Relaxed structures from a DFT study of Al on C's site at the Lomer edge dislocation in C (Fd-3m)

They can include metastable forms and reference structures, such as a clean host or a free molecule. Learned potentials proposed many of the starting structures, and made any amorphous part.

The defect in the dipole's cell (AlC559, charge -1), relaxed in r2SCAN:
560
Lattice="12.608 -12.6352 -1.2587 12.6073 12.6352 1.2585 0 0 10.0687" pbc="T T T"
C 12.623 -11.27 -0.001
C 13.988 -10.379 -0.001
C 11.493 -10.333 -0.001
C 12.909 -7.666 -0.001
C 15.446 -7.688 -0.001
C 7.97 -7.568 -0.001
C 10.434 -7.633 -0.001
C 11.685 -6.758 -0.001
C 14.189 -6.771 -0.001
C 16.752 -6.783 -0.001
C 6.722 -6.733 -0.001
C 9.221 -6.741 -0.001
C 5.48 -4.228 -0.001
C 7.963 -4.228 -0.001
C 10.4 -4.129 -0.001
C 12.866 -4.07 -0.001
C 15.411 -4.036 -0.001
C 18.017 -3.976 -0.001
C 20.642 -3.976 -0.001
C 6.722 -3.43 -0.001
C 4.309 -3.301 -0.001
C 9.134 -3.301 -0.001
C 11.558 -3.188 -0.001
C 14.062 -3.149 -0.001
C 16.646 -3.094 -0.002
C 22.013 -3.094 -0.002
C 19.33 -3.006 -0.001
C 5.922 -0.846 -0.001
C 7.521 -0.846 -0.001
C 0.985 -0.471 -0.001
C 3.496 -0.544 -0.001
C 9.947 -0.544 -0.001
C 12.458 -0.471 -0.001
C 14.988 -0.425 -0.003
C 23.67 -0.425 -0.003
C 17.604 -0.34 -0.02
C 21.054 -0.34 -0.021
C 12.474 -12.159 1.258
C 14.068 -9.484 1.258
C 11.565 -9.44 1.259
C 12.869 -8.561 1.259
C 15.413 -8.6 1.258
C 10.399 -8.502 1.26
C 6.722 -5.895 1.26
C 9.225 -5.889 1.26
C 11.686 -5.874 1.258
C 14.19 -5.863 1.258
C 16.752 -5.855 1.258
C 19.329 -5.85 1.258
C 5.468 -5.062 1.259
C 7.976 -5.062 1.258
C 10.436 -4.998 1.257
C 12.907 -4.967 1.258
C 15.444 -4.948 1.258
C 18.034 -4.908 1.258
C 6.722 -2.622 1.258
C 4.376 -2.435 1.258
C 9.068 -2.435 1.258
C 11.467 -2.295 1.258
C 13.977 -2.254 1.258
C 16.581 -2.19 1.258
C 22.078 -2.19 1.258
C 19.33 -2.084 1.258
C 5.636 -1.672 1.258
C 7.807 -1.672 1.258
C 3.315 -1.431 1.258
C 10.129 -1.431 1.258
C 12.601 -1.358 1.258
C 15.134 -1.308 1.258
C 23.524 -1.308 1.258
C 17.772 -1.2 1.258
C 20.886 -1.199 1.258
C 5.169 1.191 1.258
C 8.274 1.191 1.258
C 2.539 1.313 1.258
C 10.904 1.313 1.258
C 13.428 1.365 1.258
C 15.877 1.443 1.258
C 22.782 1.444 1.258
C 18.101 1.499 1.258
C 20.558 1.499 1.258
C 6.721 2.075 1.258
C 3.977 2.186 1.258
C 9.466 2.186 1.258
C 12.063 2.256 1.258
C 14.558 2.302 1.258
C 16.963 2.417 1.258
C 21.695 2.417 1.258
Al 19.329 2.701 1.257
C 5.427 4.904 1.258
C 8.016 4.904 1.258
C 10.605 4.947 1.258
C 13.142 4.97 1.258
C 15.617 5.002 1.258
C 18.081 5.067 1.258
C 6.721 5.846 1.258
C 9.299 5.852 1.258
C 11.862 5.864 1.258
C 14.366 5.877 1.258
C 16.83 5.895 1.258
C 15.651 8.507 1.258
C 10.64 8.599 1.258
C 13.185 8.565 1.258
C 14.493 9.447 1.258
C 11.988 9.487 1.258
C 12.609 -11.272 2.517
C 13.981 -10.379 2.517
C 11.472 -10.334 2.518
C 12.911 -7.664 2.517
C 15.447 -7.688 2.517
C 10.439 -7.627 2.519
C 7.999 -7.535 2.538
C 11.689 -6.756 2.517
C 14.191 -6.771 2.517
C 16.752 -6.783 2.517
C 6.722 -6.719 2.526
C 9.236 -6.72 2.531
C 5.48 -4.226 2.517
C 7.964 -4.226 2.517
C 10.4 -4.127 2.517
C 12.866 -4.069 2.516
C 15.411 -4.036 2.516
C 18.017 -3.976 2.517
C 20.642 -3.976 2.517
C 6.722 -3.429 2.517
C 4.309 -3.3 2.517
C 9.135 -3.3 2.517
C 11.558 -3.187 2.516
C 14.062 -3.149 2.516
C 16.646 -3.094 2.517
C 22.013 -3.094 2.517
C 19.33 -3.006 2.517
C 5.922 -0.845 2.516
C 7.521 -0.845 2.516
C 0.985 -0.471 2.517
C 3.496 -0.543 2.517
C 9.947 -0.543 2.517
C 12.458 -0.471 2.517
C 14.989 -0.425 2.519
C 23.67 -0.425 2.519
C 17.604 -0.34 2.536
C 21.054 -0.34 2.536
C 5 0.314 2.516
C 8.443 0.314 2.516
C 2.395 0.428 2.517
C 11.048 0.428 2.517
C 13.577 0.477 2.517
C 16.081 0.548 2.521
C 22.578 0.548 2.521
C 18.51 0.825 2.519
C 20.148 0.825 2.519
C 6.721 2.999 2.517
C 4.043 3.09 2.517
C 9.4 3.09 2.517
C 11.983 3.152 2.517
C 14.486 3.195 2.517
C 16.917 3.304 2.523
C 21.741 3.304 2.523
C 5.409 3.971 2.517
C 8.033 3.971 2.517
C 10.638 4.035 2.517
C 13.182 4.074 2.518
C 15.652 4.133 2.518
C 16.826 6.747 2.518
C 9.299 6.781 2.517
C 11.861 6.772 2.517
C 14.365 6.761 2.516
C 15.614 7.637 2.516
C 8.017 7.727 2.517
C 10.607 7.687 2.516
C 13.143 7.669 2.516
C 14.584 10.34 2.516
C 12.074 10.382 2.516
C 13.449 11.278 2.516
C 18.078 4.261 2.56
C 20.58 4.261 2.56
C 19.329 3.547 2.744
C 12.467 -12.159 3.775
C 14.066 -9.484 3.775
C 11.561 -9.441 3.776
C 12.868 -8.562 3.776
C 15.413 -8.601 3.775
C 10.401 -8.5 3.776
C 6.722 -5.887 3.779
C 9.233 -5.878 3.781
C 11.689 -5.871 3.776
C 14.191 -5.863 3.775
C 16.753 -5.855 3.775
C 19.329 -5.85 3.775
C 5.466 -5.056 3.778
C 7.978 -5.056 3.778
C 10.441 -4.991 3.779
C 12.909 -4.965 3.775
C 15.445 -4.948 3.775
C 18.034 -4.909 3.775
C 6.722 -2.62 3.775
C 4.375 -2.433 3.775
C 9.068 -2.433 3.775
C 11.468 -2.294 3.775
C 13.977 -2.255 3.776
C 16.578 -2.196 3.78
C 22.08 -2.196 3.78
C 19.33 -2.088 3.779
C 5.636 -1.671 3.775
C 7.807 -1.671 3.775
C 3.314 -1.43 3.775
C 10.129 -1.43 3.775
C 12.602 -1.358 3.775
C 15.134 -1.311 3.776
C 23.524 -1.311 3.776
C 17.766 -1.209 3.783
C 20.893 -1.209 3.783
C 5.167 1.191 3.775
C 8.276 1.191 3.775
C 2.534 1.312 3.775
C 10.909 1.312 3.775
C 13.442 1.363 3.776
C 15.916 1.435 3.777
C 22.743 1.435 3.777
C 18.244 1.673 3.782
C 20.415 1.673 3.782
C 6.721 2.075 3.775
C 3.976 2.186 3.775
C 9.467 2.186 3.775
C 12.07 2.257 3.776
C 14.579 2.301 3.776
C 16.983 2.437 3.779
C 21.675 2.437 3.779
C 19.329 2.633 3.841
C 5.427 4.904 3.775
C 8.016 4.905 3.775
C 10.604 4.947 3.775
C 13.14 4.971 3.776
C 15.612 5.008 3.778
C 18.052 5.1 3.796
C 6.721 5.846 3.775
C 9.298 5.852 3.775
C 11.86 5.865 3.775
C 14.362 5.879 3.776
C 16.815 5.916 3.79
C 15.65 8.508 3.775
C 10.64 8.599 3.775
C 13.185 8.566 3.775
C 14.492 9.448 3.775
C 11.988 9.487 3.775
C 12.607 -11.273 5.034
C 13.98 -10.379 5.034
C 11.47 -10.335 5.034
C 12.91 -7.665 5.034
C 15.446 -7.688 5.034
C 7.981 -7.558 5.034
C 10.438 -7.628 5.034
C 11.688 -6.756 5.034
C 14.19 -6.771 5.034
C 16.752 -6.783 5.034
C 6.722 -6.726 5.034
C 9.229 -6.73 5.034
C 5.479 -4.221 5.034
C 7.964 -4.221 5.034
C 10.404 -4.122 5.034
C 12.867 -4.069 5.034
C 15.41 -4.037 5.035
C 18.016 -3.977 5.035
C 20.643 -3.977 5.035
C 6.722 -3.426 5.034
C 4.307 -3.297 5.034
C 9.136 -3.297 5.034
C 11.56 -3.184 5.034
C 14.063 -3.149 5.034
C 16.644 -3.096 5.036
C 22.015 -3.096 5.036
C 19.33 -3.007 5.035
C 5.922 -0.844 5.034
C 7.521 -0.844 5.034
C 0.981 -0.471 5.034
C 3.494 -0.543 5.034
C 9.949 -0.543 5.034
C 12.463 -0.471 5.034
C 14.996 -0.426 5.034
C 23.662 -0.426 5.034
C 17.605 -0.32 5.035
C 21.054 -0.32 5.035
C 4.999 0.314 5.034
C 8.444 0.314 5.034
C 2.392 0.428 5.034
C 11.051 0.428 5.034
C 13.585 0.476 5.034
C 16.097 0.546 5.034
C 22.561 0.546 5.034
C 18.527 0.841 5.035
C 20.132 0.841 5.035
C 6.721 2.999 5.034
C 4.042 3.09 5.034
C 9.401 3.09 5.034
C 11.985 3.151 5.034
C 14.49 3.194 5.034
C 16.914 3.307 5.036
C 21.744 3.307 5.036
C 5.409 3.971 5.034
C 8.034 3.971 5.034
C 10.638 4.035 5.034
C 13.183 4.073 5.034
C 15.65 4.136 5.035
C 18.083 4.239 5.043
C 20.575 4.239 5.043
C 9.298 6.78 5.034
C 11.86 6.772 5.034
C 14.362 6.764 5.034
C 16.818 6.758 5.04
C 15.61 7.644 5.037
C 8.017 7.727 5.034
C 10.606 7.687 5.034
C 13.142 7.67 5.034
C 14.583 10.341 5.034
C 12.074 10.381 5.035
C 13.448 11.278 5.034
C 19.329 3.433 5.071
C 12.467 -12.159 6.292
C 14.066 -9.484 6.292
C 11.561 -9.441 6.292
C 12.868 -8.562 6.292
C 15.413 -8.601 6.292
C 10.401 -8.5 6.291
C 6.722 -5.887 6.288
C 9.233 -5.878 6.286
C 11.688 -5.872 6.291
C 14.19 -5.864 6.292
C 16.752 -5.856 6.292
C 19.329 -5.851 6.292
C 5.466 -5.056 6.289
C 7.978 -5.057 6.289
C 10.441 -4.992 6.289
C 12.909 -4.966 6.292
C 15.443 -4.95 6.292
C 18.033 -4.91 6.292
C 6.722 -2.62 6.293
C 4.375 -2.433 6.293
C 9.068 -2.433 6.293
C 11.469 -2.294 6.293
C 13.978 -2.254 6.292
C 16.58 -2.19 6.292
C 22.079 -2.19 6.292
C 19.33 -2.082 6.292
C 5.636 -1.671 6.293
C 7.808 -1.671 6.293
C 3.313 -1.43 6.293
C 10.13 -1.43 6.293
C 12.604 -1.358 6.293
C 15.137 -1.31 6.292
C 23.522 -1.31 6.292
C 17.769 -1.194 6.292
C 20.889 -1.194 6.292
C 5.167 1.191 6.292
C 8.276 1.191 6.292
C 2.533 1.312 6.292
C 10.91 1.312 6.292
C 13.445 1.363 6.292
C 15.919 1.434 6.292
C 22.739 1.434 6.292
C 18.243 1.671 6.292
C 20.415 1.671 6.292
C 6.721 2.075 6.292
C 3.975 2.186 6.292
C 9.468 2.186 6.292
C 12.071 2.257 6.292
C 14.581 2.3 6.292
C 16.982 2.438 6.292
C 21.677 2.438 6.292
C 19.329 2.627 6.292
C 5.427 4.904 6.292
C 8.016 4.904 6.292
C 10.605 4.947 6.292
C 13.141 4.97 6.292
C 15.613 5.008 6.292
C 18.07 5.077 6.292
C 6.721 5.845 6.292
C 9.299 5.852 6.292
C 11.861 5.864 6.292
C 14.363 5.88 6.292
C 16.822 5.905 6.292
C 15.647 8.513 6.292
C 10.641 8.598 6.294
C 13.184 8.567 6.293
C 11.988 9.486 6.293
C 14.49 9.451 6.292
C 11.472 -10.334 7.55
C 10.439 -7.627 7.548
C 7.999 -7.535 7.53
C 11.689 -6.756 7.55
C 6.722 -6.719 7.542
C 9.236 -6.72 7.536
C 15.41 -4.038 7.549
C 18.016 -3.977 7.549
C 20.643 -3.977 7.55
C 16.644 -3.096 7.549
C 22.015 -3.097 7.549
C 19.33 -3.007 7.549
C 17.605 -0.32 7.549
C 21.054 -0.32 7.549
C 18.527 0.841 7.55
C 20.132 0.841 7.55
C 16.914 3.307 7.548
C 21.744 3.307 7.548
C 19.329 3.433 7.513
C 15.65 4.136 7.549
C 18.083 4.239 7.541
C 20.575 4.239 7.541
C 14.362 6.764 7.55
C 16.818 6.758 7.545
C 15.61 7.644 7.547
C 12.609 -11.272 7.55
C 13.981 -10.379 7.55
C 12.911 -7.665 7.55
C 15.447 -7.688 7.551
C 14.19 -6.771 7.55
C 16.752 -6.784 7.551
C 5.48 -4.226 7.55
C 7.964 -4.226 7.55
C 10.4 -4.127 7.551
C 12.866 -4.07 7.551
C 6.722 -3.429 7.551
C 4.309 -3.3 7.551
C 9.135 -3.3 7.551
C 11.558 -3.187 7.551
C 14.062 -3.15 7.55
C 5.922 -0.845 7.551
C 7.521 -0.845 7.551
C 0.981 -0.471 7.551
C 3.494 -0.543 7.551
C 9.949 -0.543 7.551
C 12.463 -0.471 7.551
C 14.996 -0.426 7.55
C 23.662 -0.426 7.55
C 4.999 0.314 7.551
C 8.444 0.314 7.551
C 2.392 0.428 7.551
C 11.051 0.428 7.551
C 13.585 0.476 7.551
C 16.097 0.546 7.55
C 22.561 0.546 7.55
C 6.721 2.999 7.551
C 4.042 3.09 7.551
C 9.401 3.09 7.551
C 11.985 3.151 7.551
C 14.49 3.194 7.55
C 5.409 3.971 7.551
C 8.034 3.971 7.551
C 10.638 4.034 7.551
C 13.183 4.073 7.55
C 9.299 6.779 7.551
C 11.861 6.771 7.551
C 8.018 7.725 7.551
C 10.608 7.685 7.551
C 13.142 7.669 7.551
C 14.582 10.341 7.551
C 12.073 10.381 7.551
C 13.447 11.278 7.551
C 19.329 2.633 8.743
C 12.474 -12.159 8.809
C 14.068 -9.484 8.809
C 11.565 -9.44 8.808
C 12.869 -8.561 8.808
C 15.413 -8.601 8.809
C 10.399 -8.502 8.808
C 6.722 -5.895 8.807
C 9.225 -5.889 8.807
C 11.686 -5.874 8.809
C 14.189 -5.863 8.809
C 16.752 -5.855 8.809
C 19.329 -5.85 8.809
C 5.468 -5.062 8.809
C 7.976 -5.063 8.809
C 10.436 -4.998 8.81
C 12.907 -4.967 8.81
C 15.444 -4.948 8.809
C 18.034 -4.909 8.809
C 6.722 -2.622 8.809
C 4.376 -2.435 8.81
C 9.068 -2.435 8.809
C 11.467 -2.295 8.809
C 13.976 -2.255 8.808
C 16.578 -2.196 8.804
C 22.081 -2.196 8.804
C 19.33 -2.088 8.805
C 5.636 -1.672 8.81
C 7.807 -1.672 8.809
C 3.314 -1.431 8.809
C 10.129 -1.431 8.809
C 12.602 -1.359 8.809
C 15.134 -1.311 8.808
C 23.524 -1.311 8.808
C 17.766 -1.209 8.801
C 20.893 -1.209 8.801
C 5.167 1.191 8.809
C 8.276 1.191 8.809
C 2.534 1.312 8.809
C 10.909 1.312 8.809
C 13.443 1.363 8.809
C 15.916 1.435 8.808
C 22.743 1.435 8.808
C 18.244 1.673 8.803
C 20.415 1.673 8.803
C 6.721 2.075 8.809
C 3.976 2.186 8.809
C 9.467 2.186 8.809
C 12.07 2.257 8.809
C 14.579 2.301 8.808
C 16.983 2.437 8.806
C 21.676 2.437 8.806
C 5.427 4.904 8.809
C 8.016 4.904 8.809
C 10.604 4.947 8.809
C 13.14 4.97 8.809
C 15.612 5.008 8.806
C 18.052 5.1 8.788
C 6.721 5.845 8.809
C 9.299 5.852 8.809
C 11.861 5.864 8.809
C 14.362 5.879 8.808
C 16.815 5.915 8.795
C 15.65 8.508 8.809
C 10.641 8.597 8.808
C 13.185 8.565 8.809
C 14.492 9.448 8.81
C 11.989 9.486 8.809
C 19.329 3.547 9.84
C 18.078 4.261 10.024
C 20.58 4.261 10.024
C 5 0.313 10.068
C 8.443 0.314 10.068
C 2.395 0.428 10.068
C 11.048 0.428 10.068
C 13.577 0.476 10.067
C 16.081 0.548 10.064
C 22.578 0.548 10.063
C 18.511 0.824 10.065
C 20.148 0.825 10.065
C 6.721 2.999 10.068
C 4.043 3.09 10.068
C 9.4 3.09 10.068
C 11.983 3.152 10.068
C 14.486 3.195 10.067
C 16.917 3.304 10.061
C 21.741 3.304 10.061
C 5.409 3.971 10.068
C 8.034 3.971 10.068
C 10.638 4.035 10.068
C 13.182 4.074 10.067
C 15.652 4.133 10.066
C 16.826 6.747 10.066
C 9.299 6.78 10.068
C 11.861 6.772 10.068
C 14.365 6.761 10.068
C 15.615 7.637 10.069
C 8.017 7.726 10.068
C 10.607 7.687 10.068
C 13.143 7.668 10.068
C 14.583 10.34 10.068
C 12.075 10.38 10.067
C 13.448 11.277 10.068
